Computed values

zircon-type YVO4; HSE06+D3; highest vibrational frequency at Γ including longitudinal-transverse optical splitting 1007 cm⁻¹